First-principles data

## AlN(0001), with OH on three in four of the top Al atoms and H2O on the rest, surface O atom (bonded to 2 H and Al; donating an H bond to Br, donating an H bond to O; level with the adsorbate-free surface's top heavy atom) beside reacted HBr (split into Br (with no bond to the surface) and H (on O)), coverage 1.00 per nm²
r²SCAN+rVV10 results
remark: the slab has an unscreened polarization field; the surface is metastable, as it has a lower form; other products may be lower
shortest bond length O-H: 1.02 Å
longest bond length O-H: 1.04 Å
bond length O-Al: 1.81 Å
hydrogen-bond length from H to its acceptor (donated to O): 1.49 Å
hydrogen-bond length from H to its acceptor (donated to Br): 2.01 Å

## hydroxylated anatase TiO2(001), with 4.7 terminal OH per nm², surface O atom (bonded to 2 H and Ti; donating an H bond to O; 0.4 Å above the adsorbate-free surface's top heavy atom) beside reacted MeSO3H (split into CH3O3S (on Ti) and H (on O)), coverage 0.78 per nm²
r²SCAN+rVV10 results
remark: the real surface's full reconstruction is left out; other products may be lower
shortest bond length O-H: 0.97 Å
longest bond length O-H: 1.00 Å
bond length O-Ti: 2.08 Å
hydrogen-bond length from H to its acceptor (donated to O): 1.63 Å

## hydroxylated α-Al2O3(1-102), with 4.1 terminal OH and 4.1 bridging OH per nm², surface O atom (bonded to 2 H and Al; accepting an H bond from O, donating an H bond to O; 0.2 Å above the adsorbate-free surface's top heavy atom) beside reacted HBr (split into Br (on Al) and H (on O)), coverage 0.82 per nm²
r²SCAN+rVV10 results
remark: other products may be lower
shortest bond length O-H: 0.97 Å
longest bond length O-H: 1.04 Å
bond length O-Al: 1.92 Å
hydrogen-bond length from H to its acceptor (donated to O): 1.50 Å
hydrogen-bond length from H to its acceptor (accepted from O): 2.30 Å